Calculated properties

BaCaSn2O6 (P4/mmm) was studied in PBE (remark: doubtful), where its orientationally averaged effective hole mass (harmonic average) equals 2.095 m_0.

HfZrC2O8 (I-4m2) (at 3 GPa) was studied in PBE (remark: doubtful: the k-points may have missed a band edge, or a crossing of bands), where its orientationally averaged effective hole mass (harmonic average) equals 2.117 m_0.

Mg2CdZnO4 (P3m1) was studied in PBE, where its orientationally averaged effective hole mass (harmonic average) equals 1.114 m_0.

CdZnSe2 (P-4m2) ((001) biaxial strain, ε = +1%) was studied in PBEsol, where its orientationally averaged effective hole mass (harmonic average) equals 0.173 m_0, its elastic strain energy equals 0.810 meV per atom and its average in-plane stress (σ_xx + σ_yy)/2 (tensile > 0) equals 0.566 GPa.